{"formula": "wurtzite-derived Mg2SbN3", "case": "temperature: 300", "xc": "DFT-PBEsol", "κ_L in the highest-conductivity direction (BTE, PBEsol, 300 K) [W m-1 K-1]": 43.35, "orientation-averaged κ_ph at room temperature with all elements monoisotopic, from PBEsol Boltzmann transport [W m-1 K-1]": 38.50, "relative contribution of four-phonon processes to the scattering of heat-carrying modes at room temperature, from the Boltzmann transport equation with the PBEsol functional [%]": 2.7, "phonon mean free path at 50% cumulative lattice thermal conductivity at room temperature (BTE, PBEsol) [nm]": 220.1, "a-axis lattice thermal conductivity at room temperature (BTE, PBEsol) [W m-1 K-1]": 33.73, "κ_L along b at room temperature (BTE, PBEsol) [W m-1 K-1]": 34.54}
{"formula": "BaMg2P2", "sg": "P-3m1, no. 164", "case": "temperature: 300", "xc": "DFT-PBEsol", "κ_L in the highest-conductivity direction (BTE, PBEsol, 300 K) [W m-1 K-1]": 6.21, "orientation-averaged κ_ph at room temperature with all elements monoisotopic, from PBEsol Boltzmann transport [W m-1 K-1]": 5.83, "relative contribution of four-phonon processes to the scattering of heat-carrying modes at room temperature, from the Boltzmann transport equation with the PBEsol functional [%]": 4.4, "phonon mean free path at 50% cumulative lattice thermal conductivity at room temperature (BTE, PBEsol) [nm]": 50.8, "a-axis lattice thermal conductivity at room temperature (BTE, PBEsol) [W m-1 K-1]": 6.21, "κ_L along b at room temperature (BTE, PBEsol) [W m-1 K-1]": 6.21}
{"formula": "Mg14CdZnO16", "sg": "P4/mmm, no. 123", "case": "temperature: 300, grain: 20", "xc": "DFT-PBEsol", "κ_L in the highest-conductivity direction (BTE, PBEsol, 300 K) [W m-1 K-1]": 14.63, "orientation-averaged κ_ph at room temperature with all elements monoisotopic, from PBEsol Boltzmann transport [W m-1 K-1]": 14.96, "relative contribution of four-phonon processes to the scattering of heat-carrying modes at room temperature, from the Boltzmann transport equation with the PBEsol functional [%]": 5.2, "phonon mean free path at 50% cumulative lattice thermal conductivity at room temperature (BTE, PBEsol) [nm]": 155.4, "a-axis lattice thermal conductivity at room temperature (BTE, PBEsol) [W m-1 K-1]": 14.46, "κ_L along b at room temperature (BTE, PBEsol) [W m-1 K-1]": 14.46}
{"formula": "rhombohedral holmium oxyfluoride", "case": "temperature: 300", "xc": "DFT-PBEsol", "κ_L in the highest-conductivity direction (BTE, PBEsol, 300 K) [W m-1 K-1]": 6.79, "orientation-averaged κ_ph at room temperature with all elements monoisotopic, from PBEsol Boltzmann transport [W m-1 K-1]": 6.01, "relative contribution of four-phonon processes to the scattering of heat-carrying modes at room temperature, from the Boltzmann transport equation with the PBEsol functional [%]": 6.0, "phonon mean free path at 50% cumulative lattice thermal conductivity at room temperature (BTE, PBEsol) [nm]": 21.5, "a-axis lattice thermal conductivity at room temperature (BTE, PBEsol) [W m-1 K-1]": 6.79, "κ_L along b at room temperature (BTE, PBEsol) [W m-1 K-1]": 6.79}
{"formula": "CuHg2AlS4", "sg": "I-4, no. 82", "case": "temperature: 300", "xc": "DFT-PBEsol", "κ_L in the highest-conductivity direction (BTE, PBEsol, 300 K) [W m-1 K-1]": 1.30, "orientation-averaged κ_ph at room temperature with all elements monoisotopic, from PBEsol Boltzmann transport [W m-1 K-1]": 1.26, "relative contribution of four-phonon processes to the scattering of heat-carrying modes at room temperature, from the Boltzmann transport equation with the PBEsol functional [%]": 34.4, "phonon mean free path at 50% cumulative lattice thermal conductivity at room temperature (BTE, PBEsol) [nm]": 65.6, "a-axis lattice thermal conductivity at room temperature (BTE, PBEsol) [W m-1 K-1]": 1.30, "κ_L along b at room temperature (BTE, PBEsol) [W m-1 K-1]": 1.30}
{"formula": "lithium calcium germanate (Li2CaGeO4)", "sg": "I-42m, no. 121", "case": "temperature: 300, grain: 20", "xc": "DFT-PBEsol", "κ_L in the highest-conductivity direction (BTE, PBEsol, 300 K) [W m-1 K-1]": 7.65, "orientation-averaged κ_ph at room temperature with all elements monoisotopic, from PBEsol Boltzmann transport [W m-1 K-1]": 6.83, "relative contribution of four-phonon processes to the scattering of heat-carrying modes at room temperature, from the Boltzmann transport equation with the PBEsol functional [%]": 14.5, "phonon mean free path at 50% cumulative lattice thermal conductivity at room temperature (BTE, PBEsol) [nm]": 20.2, "a-axis lattice thermal conductivity at room temperature (BTE, PBEsol) [W m-1 K-1]": 7.65, "κ_L along b at room temperature (BTE, PBEsol) [W m-1 K-1]": 7.65}
{"formula": "CaAl2Sb2O7", "sg": "R-3, no. 148", "case": "temperature: 300", "xc": "DFT-PBEsol", "κ_L in the highest-conductivity direction (BTE, PBEsol, 300 K) [W m-1 K-1]": 4.29, "orientation-averaged κ_ph at room temperature with all elements monoisotopic, from PBEsol Boltzmann transport [W m-1 K-1]": 3.73, "relative contribution of four-phonon processes to the scattering of heat-carrying modes at room temperature, from the Boltzmann transport equation with the PBEsol functional [%]": 16.8, "phonon mean free path at 50% cumulative lattice thermal conductivity at room temperature (BTE, PBEsol) [nm]": 36.3, "a-axis lattice thermal conductivity at room temperature (BTE, PBEsol) [W m-1 K-1]": 4.29, "κ_L along b at room temperature (BTE, PBEsol) [W m-1 K-1]": 4.29}
{"formula": "HgCdS2", "sg": "P3m1", "case": "temperature: 300, grain: 20", "xc": "DFT-PBEsol", "κ_L in the highest-conductivity direction (BTE, PBEsol, 300 K) [W m-1 K-1]": 2.78, "orientation-averaged κ_ph at room temperature with all elements monoisotopic, from PBEsol Boltzmann transport [W m-1 K-1]": 2.56, "relative contribution of four-phonon processes to the scattering of heat-carrying modes at room temperature, from the Boltzmann transport equation with the PBEsol functional [%]": 39.0, "phonon mean free path at 50% cumulative lattice thermal conductivity at room temperature (BTE, PBEsol) [nm]": 16.4, "a-axis lattice thermal conductivity at room temperature (BTE, PBEsol) [W m-1 K-1]": 2.78, "κ_L along b at room temperature (BTE, PBEsol) [W m-1 K-1]": 2.78}